Simulation summary

## the gas-phase dissociative electron attachment e⁻ + ZrCl3(O2CH) → ZrCl3 + O2CH⁻
ωB97M-V//ωB97X-D3(BJ) results
remark: not checked against measurements
thermochemical threshold at 0 K: 1.79 eV

## (110) surface of non-polar orthorhombic (Pbcn) ZrO2, bare, lowest termination found
r²SCAN+rVV10 results
remark: not checked against measurements; the Pbcn crystal isn't quite a minimum
surface energy: 1.66 J/m²

## the gas-phase dissociative electron attachment e⁻ + HfH3Cl → HfH3 + Cl⁻
ωB97M-V//ωB97X-D3(BJ) results
remark: not checked against measurements
thermochemical threshold at 0 K: 2.03 eV

## BH3* + I* → BH2* + HI* step on the (111) surface of Mo
optB88-vdW//rev-vdW-DF2 results
remark: not checked against measurements
energy of reaction with all species adsorbed separately: 2.25 eV

## HBr adsorbed on fluorinated monoclinic HfO2(-111), with 18.3 F per nm², coverage 0.76 per nm², intact
r²SCAN+rVV10 results
remark: the surface is metastable, as it has a lower form
Bader charge on the adsorbate (net, positive for electron loss): 0.07 e
E_vac(after adsorption) − E_vac(before adsorption): -0.27 eV

## Si2/t-MoSi2(112) (Si-terminated)
rev-vdW-DF2 results
remark: the surface itself rearranges
Bader charge on the adsorbate (net): 0.17 e
change in work function due to adsorption of one adsorbate per 1.24 nm²: 0.21 eV
wavenumber of the stiffest harmonic adsorbate mode: 356 1/cm

## gas-phase dissociation InEt2 → InEt + C2H5
CCSD(T)//ωB97X-D3(BJ) results
remark: not checked against measurements
bond cleavage energy at 0 K: 0.89 eV

## rutile GeO2 in P4_2/mnm, #136, interstitial H
HSE06 + a hydrogenic model with r²SCAN's band mass results
remark: the host's gap may be too narrow
trap level Et − Ev (+1/0): 3.78 eV
trap depth Ec − Et (+1/0): 0.02 eV